Calculated properties

formula  space group  system  theory  remark  result
α-quartz silicon dioxide  P3_221  P–Ge complex (P_Si–Ge_Si), charge 0, spin 1/2, about C1 symmetry, nucleus: O with 1 Si at 1.60 Å and 1 Ge at 1.78 Å, 1.78 Å from the atom with the most spin, the higher in isotropic coupling's size of 2 such  r2SCAN on HSE06 geometries  this charge is never the stable one; in a test radical the isotropic part was over 25% off the all-electron value  ¹⁷O isotropic hyperfine coupling constant -79.5 MHz; uniaxial hyperfine constant b of the oxygen-17 nucleus (A∥ = a + 2b) -5.71 MHz
ferroelectric orthorhombic hafnia  -  C replacing O (C_O), charge -1, spin 1/2, on the O site with 4 Hf at a mean 2.18 Å, about C1 symmetry, nucleus: O with 3 Hf at 2.02 to 2.16 Å, 2.84 Å from the atom with the most spin  r2SCAN on HSE06 geometries  the electron may be partly the host's own; in a test radical the isotropic part was over 25% off the all-electron value  ¹⁷O isotropic hyperfine coupling constant -6.69 MHz; uniaxial hyperfine constant b of the oxygen-17 nucleus (A∥ = a + 2b) -2.76 MHz
InGaZnO4 (IGZO)  P2/m  O–Sn complex (O_i–Sn_Ga), Ga and Zn ordered in rows, charge 0, spin 1/2, about C1 symmetry, nucleus: O with 2 Zn at 1.98 Å, 1 O at 2.14 Å, 1 Ga at 2.21 Å and 1 Sn at 2.21 Å, part of the defect, 2.14 Å from the atom with the most spin  PBEsol on HSE06 geometries  this charge is never the stable one  ¹⁷O isotropic hyperfine coupling constant -51.4 MHz; uniaxial hyperfine constant b of the oxygen-17 nucleus (A∥ = a + 2b) -56.5 MHz; ¹⁷O quadrupolar coupling constant CQ -4.83 MHz; spin density integrated over the atom's Voronoi cell 0.360 electrons
θ-aluminum oxide  C2/m  missing O atom (v_O), charge -1, spin 1/2, on the O site with 3 Al at a mean 1.79 Å, about Cs symmetry, nucleus: O with 4 Al at 1.80 to 2.00 Å, 1.96 Å from the atom with the most spin  HSE06  -  ¹⁷O isotropic hyperfine coupling constant -3.81 MHz; uniaxial hyperfine constant b of the oxygen-17 nucleus (A∥ = a + 2b) -0.32 MHz; ¹⁷O quadrupolar coupling constant CQ -1.04 MHz; quadrupole asymmetry parameter 0.22; spin density integrated over the atom's Voronoi cell 0.001 electrons; atomic p spin population ρp (PAW sphere) 0.001 electrons
monoclinic ZrO2  P21/c  Ti on Zr's site, charge -2, spin 1, about C1 symmetry, nucleus: O with 3 Zr at 2.11 to 2.19 Å and 1 Ti at 2.31 Å, 2.31 Å from the atom with the most spin  DD-PBE0 on HSE06 geometries  -  ¹⁷O isotropic hyperfine coupling constant 1.60 MHz; uniaxial hyperfine constant b of the oxygen-17 nucleus (A∥ = a + 2b) 0.51 MHz; ¹⁷O quadrupolar coupling constant CQ -0.71 MHz; spin density integrated over the atom's Voronoi cell 0.027 electrons
ZnO (zinc(II) oxide)  -  P replacing O (P_O), charge 0, spin 1/2, about C1 symmetry, nucleus: O with 4 Zn at 1.96 to 1.98 Å, 3.3 Å from the atom with the most spin  r2SCAN on HSE06 geometries  in a test radical the isotropic part was over 25% off the all-electron value  ¹⁷O isotropic hyperfine coupling constant -11.3 MHz; uniaxial hyperfine constant b of the oxygen-17 nucleus (A∥ = a + 2b) -5.30 MHz
HfZrO4  Pc  C on O's site, polar orthorhombic phase, Hf and Zr in alternate (001) planes, charge +1, spin 1/2, on the O site with 2 Hf and 2 Zr at a mean 2.19 Å, about C1 symmetry, nucleus: O with 2 Hf at 2.13 to 2.23 Å and 2 Zr at 2.15 to 2.24 Å, 2.79 Å from the atom with the most spin  PBEsol on HSE06 geometries  this charge is never the stable one  ¹⁷O isotropic hyperfine coupling constant -6.92 MHz; uniaxial hyperfine constant b of the oxygen-17 nucleus (A∥ = a + 2b) -3.01 MHz; ¹⁷O quadrupolar coupling constant CQ -1.10 MHz; spin density integrated over the atom's Voronoi cell 0.021 electrons
bixbyite indium(III) oxide  -  Fe replacing In (Fe_In), charge 0, spin 5/2, on the In site with 6 O at a mean 2.19 Å, about C2 symmetry, nucleus: O with 3 In at 2.12 to 2.19 Å and 1 Fe at 2.16 Å, 2.16 Å from the atom with the most spin, mean of 2 alike  PBEsol on HSE06 geometries  -  ¹⁷O isotropic hyperfine coupling constant -6.66 MHz; uniaxial hyperfine constant b of the oxygen-17 nucleus (A∥ = a + 2b) -3.19 MHz; ¹⁷O quadrupolar coupling constant CQ 1.23 MHz; spin density integrated over the atom's Voronoi cell 0.100 electrons